crystal  case  functional  remark  result
silanol-terminated SiO2 (α-cristobalite, (101) face) with 4.9 single ≡Si–OH sites per nm²  N atom (in C10H18HfNO; bonded to 2 C and Hf) of the adsorbed product of the step O-Hf(C5H5)(NMe2)2* + iPrOH → O-Hf(C5H5)(NMe2)(OiPr)* + HNMe2 (earlier: HfCp(NMe2)3 binds at O-H and loses NMe2 as HNMe2), adsorbed at an areal density of 0.61/nm²  HSE06 ΔSCF on r2SCAN+rVV10 geometries  not checked against measurements; the product may have lower forms  core-level N 1s binding-energy shift relative to N bonded to 2 C and Hf in gaseous HfCp(NMe2)3, a mean over 3 such atoms 0.34 eV
clean (100) surface of copper  N atom (bonded to 3 H, and to Cu of the surface) of intact adsorbed NH3, adsorbed at an areal density of 0.99/nm²  r2SCAN ΔSCF on r2SCAN+rVV10 geometries  not checked against measurements  shift in N 1s core ionisation energy (binding energy plus adsorbate-free surface work function) relative to nitrogen attached to 3 H in NH3 gas -0.72 eV; nitrogen 1s chemical shift (initial-state part, relative to nitrogen bonded to 3 H in NH3 vapour, after adding the work function of the surface without adsorbates) 2.62 eV; final-state (FS) term of the N 1s CLS (ref. N bound to 3 H in NH3 gas, adsorbate-free surface WF added) -3.34 eV
β-Si3N4(0001) with 6.0 NH2 and 6.0 NH per nm²  N atom (in C12H29N3Ta; bonded to 2 C and Ta; one of 2 alike) of the adsorbed product of the step N-H* + Ta(NtBu)(NEt2)3 → N-Ta(NtBu)(NEt2)2* + HNEt2, coverage 0.67 per nm²  PBEsol ΔSCF on r2SCAN+rVV10 geometries  not checked against measurements; the product may have lower forms  N 1s XPS binding-energy shift relative to the N with 2 C neighbours and one Ta neighbour in gas-phase Ta(NtBu)(NEt2)3 -0.82 eV
SiO2 on the polar planes of Al0.25Ga0.75N  N atom (bonded to 1 Al at 1.87 Å and 3 Ga at 1.92 to 1.95 Å; 3.1 Å from the defect's centre; 3.9 Å into the Al0.25Ga0.75N from the interface at the metal face (0001) of Al0.25Ga0.75N) at a Ga dangling bond (backed by three N) with Si in place of the Ga (charge +1; spin moment 1 μB; 0.8 Å into the Al0.25Ga0.75N from the interface at the metal face (0001) of Al0.25Ga0.75N) in a stack  PBEsol ΔSCF on HSE06 geometries  atoms' shifts narrowly missed their lab check; one small model of the interface; the mean of any spin-split line  N 1s binding energy minus its average over interior sites of the Al0.25Ga0.75N without the defect 0.42 eV
hydroxylated monoclinic HfO2 (-111) facet with 2.3 terminal OH and 2.3 μ-OH groups per nm²  N atom (bonded to 2 C and Ta; one of 5 alike) of intact adsorbed Ta(NMe2)5, adsorbed at an areal density of 0.76/nm²  HSE06 ΔSCF on r2SCAN+rVV10 geometries  not checked against measurements; at best metastable, as a reacted form is lower  N 1s core-level shift vs. N bonded to 2 C and Ta in gas-phase Ta(NMe2)5, averaged over 5 such atoms -0.77 eV
wurtzite gallium(III) nitride  pair made of a substitutional Sc impurity at the Ga site and a substitutional Sc impurity at the Ga site (ScGa–ScGa), charge 0, atom: N with 2 Ga at 1.93 Å and 2 Sc at 2.05 to 2.06 Å, 2.0 Å from the defect  r2SCAN ΔSCF  such values missed their lab check  N 1s BE shift vs. pristine crystal -0.69 eV; N 1s BE shift due to initial-state effects, relative to the perfect lattice -0.74 eV; final-state term of the N 1s CLS (referenced to the defect-free bulk) 0.05 eV
wurtzite aluminum nitride  pair made of a substitutional Zr impurity at the Al site and a substitutional Zn impurity at the Al site (ZrAl–ZnAl), charge 0, atom: N with 2 Al at 1.86 Å, 1 Zr at 2.01 Å and 1 Zn at 2.06 Å, 2.0 Å from the defect  HSE06 ΔSCF on r2SCAN geometries  such values missed their lab check  N 1s BE shift vs. pristine crystal -0.26 eV
Al2SiO5 layer on the (0001) surface of GaN  N atom (bonded to 4 Ga at 1.90 to 2.00 Å; 2.3 Å from the defect's centre; 6.2 Å into the GaN from the interface at the N face (000-1) of GaN) at interstitial H (charge -1; 4.9 Å into the GaN from the interface at the N face (000-1) of GaN) in a stack  r2SCAN ΔSCF on HSE06 geometries  atoms' shifts narrowly missed their lab check; one small model of the interface  ΔBE (N 1s, same atom, with defect minus without) -0.61 eV
amorphous Al2O3 with 7.2 OH per nm²  N atom (in C12H31MoN4; bonded to C and Mo; one of 2 alike) of reacted Mo(NtBu)2(NMe2)2 (turned into C12H31MoN4 (with H from the slab, on O)), coverage 0.45 per nm²  HSE06 ΔSCF on r2SCAN+rVV10 geometries  not checked against measurements; one small patch, and a learned potential made the glass; the surface is metastable, as it has a lower form; other products may be lower  core-level N 1s binding-energy shift (relative to N bonded to C and Mo in gaseous Mo(NtBu)2(NMe2)2) 0.70 eV
Ru(0001) with a quarter monolayer of atomic oxygen adsorbed at hcp hollows in a (2×2) arrangement  N atom (bonded to 2 C and Hf, and to Ru of the surface) of intact adsorbed HfCp(NMe2)3, adsorbed at an areal density of 0.99/nm²  PBEsol ΔSCF on r2SCAN+rVV10 geometries  not checked against measurements  core-level N 1s binding-energy shift (relative to N bonded to 2 C and Hf in gaseous HfCp(NMe2)3, a mean over 3 such atoms, after adding the adsorbate-free surface's work function) 0.45 eV
(111)-oriented TiN with O on every N site of the next growth layer and H attached to one of every three such O atoms  N atom (in C11H24HfN3, which has no bond to the surface; bonded to H, 2 C and Hf; donating 2 H bonds to O) of reacted HfCp(NMe2)3 (turned into C11H24HfN3 (with H from the slab, with no bond to the surface)), adsorbed at an areal density of 0.62/nm²  PBEsol ΔSCF on r2SCAN+rVV10 geometries  not checked against measurements; an idealized termination; other products may be lower; the hole is probably overscreened in this small cell; a charge-transfer final state, so the main line may lie higher  core-level N 1s binding-energy shift (relative to N bonded to 2 C and Hf in gaseous HfCp(NMe2)3, a mean over 3 such atoms, after adding the adsorbate-free surface's work function) 1.93 eV
TiN(111)–orthorhombic Hf0.5Zr0.5O2–TiN(111) sandwich structure with its oxygen content raised by 5.6 atoms/nm²  N atom (bonded to 6 Ti at 2.13 to 2.14 Å; 3.0 Å from the defect's centre; 3.5 Å into the electrode from the electrode's outer plane that the polarization points away from) at an N vacancy (1.1 Å into the electrode from the electrode's outer plane that the polarization points towards) in a stack  LAK ΔSCF on r2SCAN geometries  atoms' shifts narrowly missed their lab check; one small model of the interface; the oxide has a head-to-head domain wall  ΔBE (N 1s, same atom, with defect minus without) 0.08 eV